Calculated properties

crystal; symmetry; case; functional; remark; result
NiTiO3; R3c; As substituting for O, 1 in 24; r2SCAN; not the ground state; "total magnetic moment per cell 15 μ_B; largest local spin magnetic moment μ_spin 1.663 μ_B"
Pd2Ge; No. 157; In_Ge (site 1 of 2), substituted fraction x = 1/9; PBEsol; -; substitutional energy 1.00 eV
NbZr5C5; No. 12; (1 0 0) facet, 14.7 Å thick film; r2SCAN; -; DOS within ~0.2 eV of EF 0.373 states/eV per atom
In8Te2Se3S3; Cm; -; SevenNet-l3i5+D3(BJ) (machine-learned potential); -; formation energy per atom -0.47 eV per atom
BiPd4Pt; No. 12; (1 0 0) facet, 9.3 Å thick film; r2SCAN; -; "nearest-neighbor distance averaged over all atoms 2.763 Å; z_max − z_min of the slab's atomic positions 7.185 Å; minimum interatomic distance 2.717 Å"
Ni3TiSi8; No. 166; Pd_Ni (site 2 of 2), substituted fraction x = 1/12; r2SCAN+rVV10; -; DOS within ~0.4 eV of EF 0.357 states/eV per atom
MgZnO2; Pmc21; neutral Mg vacancy (site 1 of 2), 32-atom cell, from the pure elements; HSE06; doubtful: it includes the strain energy of another functional's geometry; E_form 9.23 eV
In2YRbCl6; No. 146; neutral H_i, 30-atom host supercell, chemical potentials taken from the elemental phases; AM05; doubtful: it includes the strain energy of another functional's geometry; E_form 1.61 eV
D019 Co3Mo; No. 194; Cu_Mo, 16.7% Cu doping; r2SCAN; -; "DOS within ~0.4 eV of EF 0.847 states/eV per atom; electron spin polarization in an energy window around EF -28.06 %; total magnetic moment per cell 12.8 μ_B; largest local spin magnetic moment μ_spin 1.220 μ_B"
PtCoSi2; No. 4; -; r2SCAN; -; V/N 12.5 Å³ per atom
WTa2Zr2C5; No. 12; (1 0 0) facet, 13.8 Å thick film; r2SCAN; -; DOS within ~0.2 eV of EF 0.276 states/eV per atom
RuCs2Cl6; No. 225; (1 1 0) facet, 3.6 Å thick film; PBEsol+SOC; -; magnetic moment 0.22 μB/atom